DFT results

r2SCAN predicts that Co<sub>5</sub>HfSc<sub>4</sub> (P4/mmm) has a formation energy of -0.33 eV/atom. r2SCAN gives Ti<sub>3</sub>HfCN<sub>3</sub> (Pm-3m) a formation energy of -1.71 eV/atom. r2SCAN+rVV10 gives Cr<sub>3</sub>Mg<sub>2</sub>DyS<sub>8</sub> (R-3m) a formation energy of -1.44 eV/atom. r2SCAN predicts that AlBaNaH<sub>6</sub> (P2<sub>1</sub>/c) has a formation energy of -0.41 eV/atom. r2SCAN+rVV10 predicts that Cd<sub>3</sub>Te<sub>2</sub>S (Fdd2) has a formation energy of -0.59 eV/atom. r2SCAN+rVV10 predicts that CuBiTe (C2/m) has a formation energy of 0.02 eV/atom. r2SCAN+rVV10 predicts that AuSbTe (C2/m) has a formation energy of -0.01 eV/atom. r2SCAN gives Pd<sub>3</sub>TlO<sub>4</sub> (Fm-3m) a formation energy of -0.73 eV/atom. r2SCAN+U gives VW7(P2O7)8 (P-1) a formation energy of -2.35 eV/atom. PBE0 predicts that Au<sub>8</sub>Ag<sub>7</sub>LiF<sub>32</sub> (C2) (no spin) has a formation energy of -1.26 eV/atom. r2SCAN predicts that Mn<sub>4</sub>BaNaAs<sub>4</sub> (Cmmm) has a formation energy of -0.76 eV/atom. r2SCAN predicts that SnMgAg<sub>2</sub>Te<sub>4</sub> (I-4) has a formation energy of -0.39 eV/atom.